Simulation summary

HSE06 hybrid DFT predicts that an indium–vacancy defect pair (InHf–VO) in monoclinic hafnium dioxide (charge -2, spin 1/2, on the O site with 3 Hf at a mean 2.08 Å, about C1 symmetry, nucleus: Hf with 7 O at 2.04 to 2.26 Å, 5.8 Å from the atom with the most spin) has a net spin on the atom (in its Voronoi cell) of 0.007 electrons and a net d spin on the atom (in its PAW sphere) of 0.006 electrons.
r2SCAN on HSE06 geometries gives a titanium interstitial (Ti_i) in diamond cubic silicon in Fd-3m (charge +2, spin 1, about C3v symmetry, nucleus: Si with 4 Si at 2.36 to 2.47 Å and 1 Ti at 2.74 Å, 2.74 Å from the atom with the most spin, mean of 3 alike) a net spin on the atom (in its Voronoi cell) of 0.059 electrons.
HSE06 hybrid DFT predicts that a nitrogen–hydrogen defect pair (N_O–H_i) in alpha-quartz silicon dioxide (charge -1, spin 1/2, about C1 symmetry, nucleus: Si with 4 O at 1.66 to 1.70 Å, 2.29 Å from the atom with the most spin) (remark: this charge is never the stable one) has a net spin on the atom (in its Voronoi cell) of 0.271 electrons, a net s spin on the atom (in its PAW sphere) of 0.063 electrons, a net p spin on the atom (in its PAW sphere) of 0.079 electrons and a net d spin on the atom (in its PAW sphere) of 0.029 electrons.
DD-PBE0 on HSE06 geometries gives a germanium–oxygen defect pair (GeSi–ON) in β-silicon nitride (charge 0, spin 1/2, on the N site with 3 Si at a mean 1.73 Å, about Cs symmetry, nucleus: Si with 4 N at 1.71 to 1.76 Å, 2.78 Å from the atom with the most spin, mean of 2 alike) (remark: this charge is never the stable one) a net spin on the atom (in its Voronoi cell) of 0.002 electrons.
DD-PBE0 on HSE06 geometries predicts that a vacancy–hydrogen defect pair (V_As–H_i) in zincblende gallium(III) arsenide (charge -1, spin 1/2, about C1 symmetry, nucleus: Ga with 4 As at 2.45 to 2.46 Å, 4.13 Å from the atom with the most spin) (remark: this charge is never the stable one) has a net spin on the atom (in its Voronoi cell) of 0.029 electrons.
r2SCAN on HSE06 geometries gives a native carbon interstitial (C_i) in 3C-silicon carbide (3C polytype, charge +1, spin 1/2, about D2 symmetry, nucleus: C with 1 C at 1.31 Å and 2 Si at 1.83 Å, part of the defect and with the most spin, mean of 2 alike) a net spin on the atom (in its Voronoi cell) of 0.358 electrons.
PBEsol on HSE06 geometries gives a phosphorus–hydrogen defect pair (P_Si–H_i) in zincblende SiGe (an ordered alloy, charge +1, spin 1/2, about C3v symmetry, nucleus: H with 1 P at 1.50 Å and 1 Ge at 1.85 Å, part of the defect, 1.85 Å from the atom with the most spin) (remark: this charge is never the stable one) a net spin on the atom (in its Voronoi cell) of 0.109 electrons.
HSE06 hybrid DFT predicts that antisite oxygen on the nitrogen sublattice (ON) in sinoite (disilicon dinitride oxide) (charge -2, spin 1/2, about C1 symmetry, nucleus: Si with 1 O at 1.64 Å and 3 N at 1.71 to 1.73 Å, 3.17 Å from the atom with the most spin) (remark: this charge is never the stable one) has a net spin on the atom (in its Voronoi cell) of 0.014 electrons, a net s spin on the atom (in its PAW sphere) of 0.005 electrons, a net p spin on the atom (in its PAW sphere) of 0.006 electrons and a net d spin on the atom (in its PAW sphere) of 0.001 electrons.
HSE06 hybrid DFT predicts that a tin–fluorine defect pair (Sn_Ga–F_i) in IGZO in P2/m (Ga and Zn ordered in rows, charge +1, spin 1/2, about Cs symmetry, nucleus: Ga with 5 O at 1.90 to 2.01 Å, 2.01 Å from the atom with the most spin) has a net spin on the atom (in its Voronoi cell) of -0.012 electrons, a net s spin on the atom (in its PAW sphere) of -0.007 electrons, a net p spin on the atom (in its PAW sphere) of -0.010 electrons and a net d spin on the atom (in its PAW sphere) of 0.001 electrons.
DD-PBE0 on HSE06 geometries gives Au on Zn's site in wurtzite ZnO in P63mc (charge 0, spin 1/2, about Cs symmetry, nucleus: Au with 3 O at 2.04 to 2.25 Å, part of the defect and with the most spin) a net spin on the atom (in its Voronoi cell) of 0.475 electrons.
HSE06 hybrid DFT predicts that a substitutional iron impurity at the hafnium site (FeHf) in HZO in Pc (polar orthorhombic phase, Hf and Zr in alternate (001) planes, charge +2, spin 2, about C1 symmetry, nucleus: Zr with 7 O at 2.01 to 2.35 Å, 3.28 Å from the atom with the most spin) (remark: a lower, rearranged state exists; the ground state is unsure) has a net spin on the atom (in its Voronoi cell) of 0.005 electrons, a net s spin on the atom (in its PAW sphere) of 0.002 electrons, a net p spin on the atom (in its PAW sphere) of 0.001 electrons and a net d spin on the atom (in its PAW sphere) of 0.002 electrons.
PBEsol on HSE06 geometries predicts that a hydrogen interstitial (H_i) in cubic yttrium(III) oxide (charge 0, spin 1/2, about C3 symmetry, nucleus: Y with 6 O at 2.25 to 2.32 Å, 4.14 Å from the atom with the most spin, mean of 3 alike) (remark: this charge is never the stable one) has a net spin on the atom (in its Voronoi cell) of 0.001 electrons.